Computed values

Au6InSn3 in Cmc21, No. 36 by optB88-vdW → density of states N(E) averaged over approximately E_F ± 0.4 eV 0.348 states/eV per atom